DFT results

Na(H3PO4)(HSO4) (P21)
functional: HSE
calculated band gap energy Eg of the free-standing monolayer: 7.26 eV

WMoS4 (Amm2), Nb_{W} defect, at the allowed chemical potentials that minimize its formation energy
functional: r²SCAN+rVV10 with HSE06 band edges
E_form (EF at midgap): -0.45 eV

W2SeS3 (P-6m2), V_{W}× defect, 1b site (0, 0, 0.5), under W-rich conditions
functional: r²SCAN+rVV10
defect formation energy (no ionic relaxation): 5.70 eV
change in total magnetic moment: 2.2 μ_B

Ba3(BO3)P (P63/mmc), Gd_{Ba} defect, Wyckoff 2b, (x, y, z) = (0, 0, 0.25)
functional: HSE
remark: 4f levels left out
(+/0) CTL above the VBM: 2.21 eV
(+/0) CTL below the CBM: 0.06 eV